Simulation summary

When the (001) facet of CoNiSi2 [P21] (d_slab = 13.3 Å) is calculated with DFT-r2SCAN (remark: doubtful: it includes the strain energy of another functional's geometry), the specific surface energy is 1.36 J/m2.

When the (10-10) facet of Au2CuSn3 [P-3m1] (d_slab = 7.4 Å) is calculated with PET-OMAD-S (machine-learned potential), the specific surface energy is 0.71 J/m2.